We ran RPBE//rev-vdW-DF2 on the surface reaction CH$_2$NH_ads → CH$_2$_ads + NH_ads on Mo$_5$Si$_3$(110), Si termination (remark: not checked against measurements) and found that its reaction energy (each species adsorbed separately) is -0.55 eV. We ran RPBE//rev-vdW-DF2 on the Ir(CH$_2$CHCH$_2$)$_2$* fragmentation step giving Ir(CH$_2$CHCH$_2$)* + CH$_2$CHCH$_2$* on an Ir(111) slab (remark: this method puts whole depositions too far uphill) and found that its reaction energy (each species adsorbed separately) is -0.45 eV. We ran r2SCAN with semicore states on an O atom (bonded to 1 In, 2 Ga and 1 Zn at 1.92 to 2.28 Å) in amorphous InGaZnO4 of low density (5.53 g/cm³) (defect-free, quenched sample 2) (remark: such values missed their lab check; a learned potential made the glass) and found that its quadrupole coupling C_Q of ¹⁷O is 2.04 MHz. When a surface O atom (bonded to 2 Hf, and to C of the adsorbate; level with the adsorbate-free surface's top heavy atom) beside intact adsorbed acetylacetone (enol) on bare monoclinic-phase HfO$_2$ ($\bar{1}$11) substrate (surface coverage 0.76 nm⁻²) is calculated with PBEsol ΔSCF on r2SCAN+rVV10 geometries (remark: its lab check passed, but had no case like this; at best metastable, as a reacted form is lower), the core-level O 1s binding energy (from the vacuum level of the adsorbate-free surface, calibrated to one measured line) is 536.66 eV and the core-level O 1s binding-energy shift (relative to the substrate's own line) is 1.01 eV. We ran DFT (PBEsol) on the band of the Si-O stretch of OH bonded to Si (mixed with the motion of the slab's own bonds; the higher in wavenumber of 2 such; one mode per cell) at the reacting site before the step O-H* + SiCl4 → O-SiCl3* + HCl on amorphous SiO$_2$ surface with 4.1 OH groups per nm² (cell area 1.5 nm²) (remark: not checked against measurements; one small patch, and a learned potential made the glass) and found that its infrared intensity (per cell, field normal to the surface) is 52 km/mol. When the gas-phase dissociation SbH2(vinyl) → SbH2 + C2H3 is calculated with CCSD(T)//ωB97X-D3(BJ) (remark: not checked against measurements), the bond dissociation energy at 0 K is 2.71 eV. We ran DFT (r2SCAN) on a native Zr interstitial (Zr$_{i}$) in baddeleyite (zirconium oxide) (charge +2, atom: O with 4 Zr at 2.12 to 2.23 Å, 2.1 Å from the defect) and found that its Bader charge of O (ground state) is -1.34 e and its change in the Bader charge of O (from the perfect crystal) is -0.04 e. When the protolytic elimination of HCl from BCl$_3$ + N$_2$H$_4$ to form BCl$_2$NHNH$_2$ in the gas phase is calculated with ωB97M-V//ωB97X-D3(BJ), the reaction enthalpy at 298 K is -63.9 kJ/mol, the Gibbs energy of reaction at 100 °C and 1 bar is -60.7 kJ/mol, the Gibbs energy of reaction at 200 °C and 1 bar is -60.0 kJ/mol, the Gibbs energy of reaction at 300 °C and 1 bar is -59.5 kJ/mol and the Gibbs energy of reaction at 400 °C and 1 bar is -59.2 kJ/mol. When amorphous TiN with one Ti atom replaced by Rh (mean of the per-site values) is calculated with RPBE on r2SCAN geometries (remark: not checked against measurements; a learned potential made the glass), the substitution energy (against bulk Rh and bulk Ti) is 2.70 eV. We ran DD-r2SCAN on Co incorporated on the B sublattice (CoB) in cubic boron arsenide [F$\bar{4}$3m] (net magnetization 2 μB (q = 0), 3 μB (q = -1)) (remark: such values missed their lab check) and found that its relaxation energy (charge 0, from the geometry of charge -1) is 0.07 eV, its Huang Rhys factor (charge 0, from the geometry of charge -1) is 3.4, its effective phonon energy (charge 0, along the 0/-1 configuration coordinate) is 22 meV, its relaxation energy (charge -1, from the geometry of charge 0) is 0.09 eV, its Huang Rhys factor (charge -1, from the geometry of charge 0) is 3.7 and its effective phonon energy (charge -1, along the 0/-1 configuration coordinate) is 23 meV. We ran rev-vdW-DF2//r2SCAN+rVV10 on the etch step (*Si)(*SiH)SiF2 + HF(g) + H2O(g) → (*SiH)SiF3 + *SiH + H2O(g) (HF breaking the Si-Si back bond, with H2O as the proton's relay; once the site has reacted with 1 HF) on H-terminated Si(110) (one H per surface Si atom) (1.25 nm² surface cell) (remark: not checked against measurements) and found that its co-adsorption energy of both molecules before reaction (negative if bound) is -0.84 eV, its reaction energy (from the separated reactants to the separated products) is -1.81 eV, its reaction energy (from the separated reactants to the adsorbed products, before desorption) is -1.82 eV and its desorption energy of the gaseous product is 0.01 eV. When a single adatom of Cu on the Rh(111) substrate capped with one pseudomorphic Ir layer is calculated with transition-state theory on PBEsol (remark: not checked against measurements; the added element's arrangement is assumed), the rate per path of hopping in the easiest direction (25 °C) is 5.5e+09 s⁻¹, the rate per path of hopping in the easiest direction (100 °C) is 1.8e+10 s⁻¹ and the rate per path of hopping in the easiest direction (250 °C) is 7.2e+10 s⁻¹. When bixbyite In2O3 [Ia-3] (C2-symmetric In site) is calculated with hybrid DFT (HSE06), the on-site force constant of In (softest direction) is 12.9 eV/Å², the on-site force constant of In (intermediate direction) is 16.7 eV/Å² and the on-site force constant of In (stiffest direction) is 19.6 eV/Å². When P_S in free-standing puckered monolayer GeS is calculated with dielectric-dependent range-separated hybrid r2SCAN, the most stable charge with Fermi level in mid gap is -1 e, the highest stable charge is 1 e and the lowest stable charge is -1 e. We ran r2SCAN-D4//ωB97X-D3(BJ) on gaseous CF3CF2CH3 (name: 1,1,1,2,2-pentafluoropropane) (remark: this method's mean absolute error is over its lab check's limit) and found that its vertical ionization energy is 12.12 eV. We ran DFT (PBEsol) on Si substituting for Mo at the Σ5 (310)[001] symmetric tilt grain boundary in bcc Mo (GB area per Si atom 0.31 nm², pulled perpendicular to the GB at 0 K with Poisson contraction suppressed, GBs spaced 13 Å apart in a 52-site bicrystal of minimum transverse size 5.2 Å) (remark: not checked against measurements; too small to tell from the scatter between runs) and found that its change in the ideal tensile strength from the clean boundary's is -4.3 %. We ran transition-state theory on r2SCAN+rVV10 on the reaction [C2H3O2]* + Ru(dmpd)2 → dmpd* + [C2H3O2]Ru(dmpd) (Ru(dmpd)2 = bis(2,4-dimethylpentadienyl)ruthenium) at a full inhibitor layer of acetic acid (bound by AcOH + NH2* → C2H3O2* + NH3; 4.3 per nm²) on amorphous Si$_3$N$_4$ surface with 4.3 NH$_2$ nm⁻² and 4.3 NH nm⁻² (1.16 nm² surface unit cell, gas-phase pressure of 10 Pa) (remark: not checked against measurements; from a constrained structure, not a true saddle; its edge-sharing tetrahedra may be unusually reactive; one patch of a glass that a learned potential made; the final products' energy is unknown; the slab has a lower form; with estimated vibrations) and found that its log10 of the net rate per site in s⁻¹, ignoring competing reactions (150 °C) is -60.0, its log10 of the net rate per site in s⁻¹, ignoring competing reactions (250 °C) is -49.0 and its log10 of the net rate per site in s⁻¹, ignoring competing reactions (350 °C) is -41.4. We ran transition-state theory on rev-vdW-DF2//r2SCAN+rVV10 on the reaction Ru(tmm)(CO)3 → Ru(tmm)(CO)2* + CO* (Ru(tmm)(CO)3 = tricarbonyl(trimethylenemethane)ruthenium) at a full inhibitor layer of aniline (bound by aniline → C6H6N* + H*; 4.5 per nm²), less one molecule per cell, on bare TiSi$_2$(001) in the C54 phase (1.57 nm² surface unit cell, gas-phase pressure of 10 Pa) (remark: not checked against measurements; a spectator ligand has slipped on or left its metal; from a constrained structure, not a true saddle; other bonds change too; the inhibitors move aside, over an unknown barrier; the product can fall back, so it assumes a further step that takes 1 s; the slab has a lower form; the top may be a constrained point on the way into the layer; with estimated vibrations) and found that its log10 of the net rate per site in s⁻¹, ignoring competing reactions (150 °C) is -21.8, its log10 of the net rate per site in s⁻¹, ignoring competing reactions (250 °C) is -20.5 and its log10 of the net rate per site in s⁻¹, ignoring competing reactions (350 °C) is -19.7. When the aqueous conversion of [Cu(CHN4)(H2O)2] (T-shaped, singlet, ligand bound by 1 ring N) to [Cu(CHN4)(H2O)] (linear, singlet, ligand bound by 1 ring N) (balanced by liquid water; ligand, in any protonation state: tetrazolate) is calculated with PBE0-D3(BJ)/SMD//B3LYP-D4 with no outer waters (remark: not checked against measurements; a structure keeps a stray imaginary mode), the standard Gibbs energy change at 25 °C is -5.9 kJ/mol. When the gas-phase dissociative electron attachment e⁻ + SnCl3(OPh) → SnCl2(OPh)⁻ + Cl is calculated with r2SCAN-D4//ωB97X-D3(BJ) (remark: not checked against measurements), the thermochemical threshold energy at 0 K is -0.53 eV. When the reaction Ru(Me-amd)(CO)2* → Ru(CO)2* + Me-amd* on Ru(0001) (Me-amd: N,N'-dimethylacetamidinate) is calculated with harmonic transition-state theory on rev-vdW-DF2 (remark: this method missed its lab check on barriers; DFT didn't follow the whole path), the log10 of the forward rate constant in s⁻¹ (200 °C) is 2.0, the log10 of the forward rate constant in s⁻¹ (300 °C) is 4.2, the log10 of the forward rate constant in s⁻¹ (400 °C) is 5.7 and the log10 of the backward rate constant in s⁻¹ (300 °C, per site at unit coverages) is 3.6. When gaseous TaHF2 (name: difluorohydridotantalum) is calculated with B2GP-PLYP-D3(BJ)//ωB97X-D3(BJ) (remark: not checked against measurements; a ground state's spin is unsure), the vertical ionization energy is 8.39 eV, the adiabatic ionization energy is 8.10 eV, the vertical electron affinity is 0.82 eV and the adiabatic electron affinity is 0.85 eV. We ran r2SCAN + Boltzmann transport with a constant relaxation time on TaRhP [Pnma] (r2SCAN-relaxed structure, b < a < c) (remark: this method missed its lab check on Hall coefficients for a constant mean free path) and found that its ordinary weak-field Hall coefficient at 295 K (negative if electron-like) (field along a) is -0.759 ×10⁻¹⁰ m³/C, its ordinary weak-field Hall coefficient at 295 K (negative if electron-like) (field along b) is -3.75 ×10⁻¹⁰ m³/C, its ordinary weak-field Hall coefficient at 295 K (negative if electron-like) (field along c) is -0.513 ×10⁻¹⁰ m³/C and its ordinary weak-field Hall coefficient at 295 K (negative if electron-like) (averaged over directions) is -1.67 ×10⁻¹⁰ m³/C. When the reaction Ga (adatom) + Al (top layer) → Ga (top layer) + Al (adatom) (incorporation of an adatom) on clean AlAs(110) surface (1.36 nm² surface cell) is calculated with r2SCAN+rVV10, the Bader charge of the Ga atom (in the top layer) is 0.37 e. We ran one-shot HSE06 on r2SCAN+rVV10 orbitals and geometries on a freestanding (111)-oriented monoclinic Hf$_{0.5}$Zr$_{0.5}$O$_2$ (P21/c) thin film with a thickness of 5 cation layers (alternating Hf/Zr layers, coverage of 3 H$_2$O per 49 Å² surface cell on each side) (remark: not checked against measurements; sensitive to the arrangement of H) and found that its change in ionisation energy from the bare film (from the bulk band edge, mean of both faces) is -0.57 eV. We ran LC-ωPBE-D3(BJ)/SMD//B3LYP-D4 on the aqueous cleavage of the Ge-H bond of GeH(GeH3)2-H (a cluster model of germanium) by HF (4 further explicit waters, etchant at 1 mol/L, direct path with no adduct) (remark: this method missed its lab check) and found that its Gibbs energy of the reactant complex relative to the separated reactants (25 °C) is 24.2 kJ/mol, its Gibbs energy of the transition state relative to the separated reactants (Ge-F forms, Ge-H breaks and 5 H transfers, 25 °C) is 145.5 kJ/mol and its Gibbs energy of the product complex relative to the separated reactants (25 °C) is 29.7 kJ/mol. When RuAl (CsCl prototype), Σ5 (310)[001] symmetric tilt GB, Mg on Ru site (one Ru atom replaced by solute per 0.84 nm² of GB, 1.7 Å from the boundary plane) is calculated with DFT (r2SCAN) (remark: not checked against measurements), the segregation energy from a substitutional site in bulk RuAl (negative if bound) is 0.34 eV. When an O atom (bonded to 3 Ga; to 4 Ga without the defect; 2.48 Å from the defect) at interstitial H (charge -1; as a hydroxyl; nearest metals Ga at 2.5 Å, Ga at 2.6 Å, Ga at 2.6 Å, Ga at 2.7 Å and Ga at 2.8 Å) in a-Ga-Zn-O (cation ratio Ga:Zn = 5:1) is calculated with HSE06 on r2SCAN geometries (remark: such values missed their lab check; a learned potential made the glass; metals trap two of the electrons, and in HSE06 such forms are almost never as stable as charge +1), the quadrupole coupling C_Q of ¹⁷O is 5.21 MHz. When a neutral Na atom interacting with a neutral Mo atom in vacuum (collision: head-on, energy: CM frame, electronic state: lowest found) is calculated with scalar-relativistic r2SCAN (remark: not checked against measurements), the distance of closest approach (at 1000 eV) is 0.4889 Å and the distance of closest approach (at 3000 eV) is 0.3199 Å. When an O atom (bonded to 2 In and 2 Zn; 2.74 Å from the defect) at an O vacancy holding two H (charge 0; as two H on metals; the missing O was bonded to 1 In and 2 Zn; nearest metals Zn at 2.2 Å, In at 2.2 Å, Zn at 2.4 Å, In at 2.9 Å and Zn at 3.2 Å) in amorphous In-Ga-Zn oxide (In:Ga:Zn = 2:1:3) is calculated with DFT (r2SCAN) (remark: not checked against measurements; a learned potential made the glass; with the core hole its sign may differ), the initial-state O 1s binding-energy shift (relative to its element's mean in the defect-free film) is -0.26 eV and the initial-state O 1s binding-energy shift (relative to the same atom without the defect) is 0.35 eV. We ran r2SCAN-D4//ωB97X-D3(BJ) on the gas-phase electron-impact dissociative ionization ZnFCl + e⁻ → Cl⁺ + ZnF + 2e⁻ (remark: not checked against measurements) and found that its thermochemical threshold energy at 0 K is 17.38 eV. We ran hybrid DFT (HSE06) on a N interstitial (N$_{i}$) in α-aluminium oxide [R$\bar{3}$c] (charge 0, spin 1/2, about C1 symmetry, nucleus: O with 4 Al at 1.83 to 2.08 Å, 2.35 Å from the atom with the most spin) (remark: the sign means little, as η is near 1) and found that its quadrupole coupling eQVzz/h of ¹⁷O is -2.19 MHz and its field-gradient asymmetry η is 0.95.